1. RbAc<sub>2</sub>IrO<sub>8</sub> (P2/m): r2SCAN volume per atom 15 Å^3/atom
2. strontium yttrium tungsten oxide (Sr<sub>2</sub>YWO<sub>6</sub>) (C2/m): r2SCAN+U volume per atom 14 Å^3/atom
3. rubidium niobium vanadium oxide (RbNbV<sub>2</sub>O<sub>8</sub>) (Pnma): r2SCAN volume per atom 16 Å^3/atom
4. zirconium platinum germanide (Zr<sub>2</sub>PtGe<sub>2</sub>) (P4/mbm): r2SCAN volume per atom 18 Å^3/atom